| formula | symmetry | system | theory | remark | surface energy [J/m2] | measured |
|---|---|---|---|---|---|---|
| monoclinic W2Al4Si (tungsten aluminum silicide) | C2/m | (10-1) surface plane | r²SCAN | - | 1.89 | - |
| tetragonal Ti-Nb-Sn compound Ti2NbSn | P42/mmc | (221) surface plane | r²SCAN | - | 1.85 | - |
| orthorhombic NaTlBr4 (sodium thallium bromide) | P212121 | (101) surface plane | r2SCAN+rVV10 | - | 0.18 | - |
| tetragonal Mo-Ni compound MoNi | P4/nmm | (102) surface plane, spin-restricted | r²SCAN | - | 2.57 | - |
| tetragonal Co-Rh compound Co2Rh | I4/mmm | (101) surface plane | r²SCAN | - | 2.48 | - |
| Na6Cd2O2(O2)3 | P3m1 | (10-10) surface | r2SCAN+rVV10 | - | 0.77 | - |
| hexagonal Mo-Re-Os compound MoReOs6 | P-6m2 | (20-21) surface plane | r²SCAN | - | 3.63 | - |
| triclinic CoPd5Si2 (cobalt palladium silicide) | P-1 | (11-1) surface plane | r²SCAN | - | 1.55 | - |
| NaClF2 | R-3m | (01-12) surface | r²SCAN | - | 0.15 | - |
| cubic Laves phase CeNi2 | - | (111) surface plane, spin-restricted | r²SCAN | - | 1.53 | - |
| tetragonal Ge | P43212 | (203) surface plane | r²SCAN | - | 0.85 | Ge (Fd-3m): surface energy 1.06 J/m² ({111} implied) |
| trigonal Mn-Ni-Ga compound MnNi2Ga3 | P-3m1 | (20-21) surface plane | r²SCAN | - | 1.29 | - |
| orthorhombic Mg2GeS4 | Pnma | (100) surface plane | r²SCAN | - | 0.47 | - |
| rhombohedral Sc3HfFePd3Sb4 | R3m | (11-23) surface plane | r2SCAN+rVV10 | - | 1.62 | - |
| monoclinic Ag2SeO3 | P21/c | (012) surface plane | r2SCAN+rVV10 | - | 0.51 | - |
| Ta6NbBi | Pmm2 | (211) surface | r²SCAN | - | 2.34 | - |
| rhombohedral Ti5Si (titanium silicide) | R32 | (10-11) surface plane | r²SCAN | - | 2.22 | - |
| cubic Mn-Nb-Al compound Mn2NbAl | Fm-3m | (210) surface plane | GGA-PBEsol | - | 2.79 | - |
| trigonal Hf2Nb2Mn6GaAl | P3m1 | (0001) surface plane | r²SCAN | - | 2.02 | - |
| monoclinic Ge2TcO6 | P21/c | (031) surface plane | r²SCAN | - | 1.49 | - |
| ZrTa3Mn4 | Im-3m | (321) surface, no spin | r²SCAN | - | 3.25 | - |
| hexagonal W-Os compound WOs3 | P63/mmc | (10-13) surface plane | r²SCAN | - | 3.38 | - |
| triclinic Li2Mn2GaTe5 (lithium manganese gallium telluride) | P1 | (-111) surface plane | r²SCAN | - | 0.36 | - |
| trigonal Be15Al4O21 (beryllium aluminum oxide) | P31m | (11-20) surface plane | r²SCAN | may be polar | 1.81 | - |
| orthorhombic ordered Sn0.75Ge0.25 | Pmma | (103) surface plane | r²SCAN | - | 0.72 | - |
| tetragonal ThVO4 (thorium vanadium oxide) | I41/a | (001) surface plane | r²SCAN | - | 0.96 | - |
| monoclinic Ca2Tc3O8 (calcium technetium oxide) | C2/m | (110) surface plane | r²SCAN | - | 1.21 | - |
| Mo3Co4ZnGe4 | I-42m | (101) surface, no spin | r2SCAN+rVV10 | may be polar | 2.69 | - |
| rhombohedral NdFeO3 (neodymium iron oxide) | R-3c | (11-20) surface plane | r2SCAN+U | - | 1.24 | - |
| hexagonal ErNi4B (erbium nickel boride) | P6/mmm | (20-21) surface plane, spin-restricted | r²SCAN | - | 2.28 | - |
| tetragonal SrCoGe (strontium cobalt germanide) | I41md | (112) surface plane | r²SCAN | - | 0.78 | - |
| Rb2SCl4 | I4/mmm | (111) surface | r2SCAN+rVV10 | - | 0.23 | - |